Calculated properties

rev-vdW-DF2 predicts that a parallel bilayer of HfS2 midway between AbC AbC and AbC BcA stacking (stacking notation starts at the bottom, capitals mark anions) (remark: not checked against measurements; sensitive to the choice of valence shells) has a ΔE relative to AbC AbC stacking of 26.00 meV per unit cell and a spacing of the atomic planes bounding the van der Waals gap of 3.103 Å.